DFT results

DFT (LDA) gives a free-standing 2D crystal of rhombohedral Ge3Te4 (R-3m) (1 monolayer) a work function Φ of 5.04 eV.

DFT (LDA) predicts that a slab model of the (001) surface of intermetallic La2Au4Ag3 (ca. 7 Å thick, in the ordered crystal's own setting) has a work function Φ of 4.13 eV.

r2SCAN+rVV10 predicts that a (110)-oriented surface of orthorhombic hafnium molybdenum platinum silicide Hf2MoPtSi2 (Pmn2_1) (9.7 Å thick film) has a work function Φ of 4.29 eV.

vdW-DF-C09 predicts that a slab model of the (100) surface of calcium iridium phosphide CaIrP (~8 Å thick, indexed on the ordered crystal's axes, outermost Ca replaced by La) has a work function Φ of 2.68 eV.

DFT-r2SCAN gives a (001)-oriented surface of orthorhombic intermetallic HfCoAl2 (Cmcm) (16.5 Å thick film) a work function Φ of 4.04 eV.

DFT-r2SCAN predicts that a (100)-oriented surface of monoclinic potassium silver indium chloride KAgInCl6 (C2) (10.4 Å thick film) has a work function Φ of 6.70 eV.

HSE12s gives a (0001)-oriented surface of rhombohedral intermetallic BaPb3 (R-3m) (14.3 Å thick film) a work function Φ of 3.23 eV.

v2-sregTM gives the (110) surface of TaNb2Mo3 (P4/mmm) (4.5 Å film) a work function Φ of 4.56 eV.

DFT-r2SCAN gives a slab model of the (101) surface of AgEuFSe (thickness ≈ 11 Å, S substituted for the outermost Se) (remark: doubtful) a work function Φ of 3.55 eV.

HISS predicts that a (100)-oriented surface of monoclinic intermetallic TaAu5 (C2/m) (17.9 Å thick film) has a work function Φ of 4.40 eV.

HSEsol predicts that a (010)-oriented surface of orthorhombic intermetallic Hf2NbAl (Cmcm) (14.8 Å thick film) has a work function Φ of 3.86 eV.

DFT-PBEsol predicts that a (110)-oriented surface of L21 AlFe2Mn (7.9 Å thick film) (remark: not the ground state) has a work function Φ of 4.85 eV.

DFT-PBEsol predicts that the (001) surface of Ti2Ni3 (Cmcm) (4.3 Å film) has a work function Φ of 4.29 eV.

DFT-PBEsol gives a (100)-oriented surface of ThCr2Si2-type Fe2Ge2Tb (4.0 Å thick film) a work function Φ of 4.28 eV.

DFT-r2SCAN gives a (110)-oriented surface of tetragonal intermetallic ZrNb2Mo (P4/mmm) (6.8 Å thick film) a work function Φ of 4.43 eV.

DFT-r2SCAN predicts that a (11-20) film of KPtF6 (about 7 Å thick, with N for the outermost F) has a work function Φ of 7.04 eV.